{"compound": "Ta6C5", "space_group": "#12", "method": "PET-OMat-S (machine-learned potential)", "bulk elastic modulus [GPa]": 263}
{"compound": "Pd", "space_group": "#225", "lab value": "bulk modulus 187 GPa (fcc)", "method": "r²SCAN", "bulk elastic modulus [GPa]": 186}